[HSE06] Ti on Mo's site in free-standing monolayer 2H-MoS2 (remark: a lower bound, as the guest's own compounds aren't counted; not checked against measurements): defect formation energy in the neutral charge state, Mo-rich limit, hcp Ti reference = -0.01 eV, defect formation energy in the neutral charge state, S-rich limit, hcp Ti reference = -2.93 eV
[HSE06] Ge on Sn's site in free-standing monolayer SnO (remark: not checked against measurements): formation energy when neutral (from diamond-structure Ge and α-Sn) = 0.35 eV
[rev-vdW-DF2] S-site Cl in free-standing 2H-WS2 single layer (remark: a lower bound, as the guest's own compounds aren't counted; not checked against measurements): E_f (q = 0, W-rich, μ_Cl from Cl2 gas) = 0.30 eV, E_f (q = 0, S-rich, μ_Cl from Cl2 gas) = 1.55 eV
[HSE06] Ga_B–V_N complex in free-standing monolayer h-BN (remark: not checked against measurements): formation energy when neutral (from solid Ga, α-B and N2 gas) = 8.45 eV
[rev-vdW-DF2] substitutional Cr on the W site with an adjacent H adatom in freestanding single-layer 2H-WSe2 (remark: the same atoms are lower as another defect; its spin or shape changed in this method; not checked against measurements): formation energy when neutral (from bcc Cr, H2 gas and bcc W) = 1.66 eV
[r²SCAN+rVV10] substitutional defect O_Bi in an unsupported BiOCl sheet one monolayer thick (remark: not checked against measurements): formation energy of the neutral defect relative to gas-phase O2 and solid Bi = 6.77 eV
[r²SCAN+rVV10] Br on P's site in free-standing monolayer phosphorene (remark: not checked against measurements): formation energy when neutral (from solid Br and black P) = 0.97 eV, formation energy when neutral (with P from the monolayer itself and the rest from the elements) = 1.06 eV
[r²SCAN+rVV10] substitutional Cr on the Pt site in freestanding 1T-PtSe2 monolayer (remark: a lower bound, as the guest's own compounds aren't counted; not checked against measurements): energy of formation when neutral, platinum-rich, taking chromium from its bcc crystal = -0.16 eV, energy of formation when neutral, selenium-rich, taking chromium from its bcc crystal = -1.22 eV
[rev-vdW-DF2] substitutional defect S_Se in an unsupported GaSe sheet one monolayer thick (remark: not checked against measurements): formation energy when neutral (from α-S and solid Se) = -0.20 eV
[rev-vdW-DF2] Te-site Cl in free-standing 2H-WTe2 single layer (remark: depends on the cell's size; a carrier spreads over the cell; not checked against measurements): formation energy of the neutral defect relative to gas-phase Cl2 and solid Te = 0.26 eV
[rev-vdW-DF2] substitutional N on the S site in freestanding 1T-HfS2 monolayer (remark: depends on the cell's size; not checked against measurements): ΔH_f of the neutral defect from N2 gas and α-S = 1.33 eV
[rev-vdW-DF2] substitutional Ni on the Pt site in freestanding 1T-PtS2 monolayer (remark: not checked against measurements): formation energy when neutral (from fcc Ni and fcc Pt) = 0.45 eV
[HSE06] O_S in a puckered SnS single layer without substrate (remark: depends on the cell's size; not checked against measurements): ΔH_f of the neutral defect from O2 gas and α-S = -1.21 eV
[HSE06] Se on In's site in free-standing monolayer InSe (remark: not checked against measurements): formation energy in the 0 charge state from solid Se and solid In = 2.73 eV, E^f(q = 0) at the In-rich limit = 4.03 eV, E^f(q = 0) at the Se-rich limit = 1.44 eV
[r²SCAN+rVV10] Ni on Mo's site in free-standing monolayer 2H-MoSe2 (remark: a lower bound, as the guest's own compounds aren't counted; not checked against measurements): formation energy of the neutral defect under Mo-rich conditions, with μ_Ni referenced to fcc Ni = 3.77 eV, formation energy of the neutral defect under Se-rich conditions, with μ_Ni referenced to fcc Ni = 1.73 eV
[HSE06] a vacancy of W in free-standing monolayer WSi2N4 (remark: not checked against measurements): E_f(q = 0), μ_W = μ(bcc W) = 7.99 eV
[rev-vdW-DF2] an adatom of Ga on free-standing monolayer GaTe (remark: not checked against measurements): formation energy for q = 0 with μ_Ga = E(bulk Ga) = 1.36 eV, E^f(q = 0) at the Ga-rich limit = 1.36 eV, E^f(q = 0) at the Te-rich limit = 1.94 eV
[HSE06] Mo-site Zn in free-standing 2H-MoTe2 single layer (remark: not checked against measurements): formation enthalpy of the neutral defect with respect to hcp Zn and bcc Mo = 3.34 eV
[r²SCAN+rVV10] P on S's site in free-standing monolayer 1T-SnS2 (remark: a lower bound, as the guest's own compounds aren't counted; not checked against measurements): ΔH_f of the neutral defect, Sn-rich, P referenced to black P = 1.70 eV, ΔH_f of the neutral defect, S-rich, P referenced to black P = 2.39 eV
[r²SCAN+rVV10] Nb on W's site in free-standing monolayer WSSe (Janus 2H) (remark: not checked against measurements): formation energy in the neutral charge state with bulk bcc Nb and bcc W as references = -0.80 eV
[rev-vdW-DF2] single Pt adatom on a suspended As monolayer with the buckled hexagonal structure (remark: the same atoms are lower as another defect; depends on the cell's size; not checked against measurements): E_form (neutral, fcc Pt reference) = 1.84 eV
[HSE06] vacancy of S in free-standing monolayer MoSSe (Janus 2H) (remark: not checked against measurements): E_form of the neutral defect relative to bulk α-S = 3.15 eV
[rev-vdW-DF2] F on Se's site in free-standing monolayer 1T-ZrSe2 (remark: depends on the cell's size; a lower bound, as the guest's own compounds aren't counted; not checked against measurements): E_f (q = 0, Zr-rich, μ_F from F2 gas) = -4.65 eV, E_f (q = 0, Se-rich, μ_F from F2 gas) = -2.70 eV
[rev-vdW-DF2] Hf on Zr's site in free-standing monolayer 1T-ZrS2 (remark: not checked against measurements): formation energy when neutral (from hcp Hf and hcp Zr) = -0.01 eV
[rev-vdW-DF2] C_Se in a puckered GeSe single layer without substrate (remark: a lower bound, as the guest's own compounds aren't counted; not checked against measurements): E_f (q = 0), Ge-rich, μ_C from graphite = 3.67 eV, E_f (q = 0), Se-rich, μ_C from graphite = 3.97 eV
[r²SCAN+rVV10] Cu on Ga's site in free-standing monolayer GaS (remark: a lower bound, as the guest's own compounds aren't counted; not checked against measurements): formation energy of the neutral defect under Ga-rich conditions, with μ_Cu referenced to fcc Cu = 1.89 eV, formation energy of the neutral defect under S-rich conditions, with μ_Cu referenced to fcc Cu = 0.43 eV